* orthorhombic lead(II) oxide [Cmcm]: HSE06, on the structure from r²SCAN+rVV10, of the electrons alone, at long wavelengths Δn (HSE06) 0.261, refractive index n (HSE06) 2.513 [measured: PbO (massicot, Pbcm): size of the birefringence = 0.2; PbO (phase not stated): refractive index = 2.6 (at 589 nm)]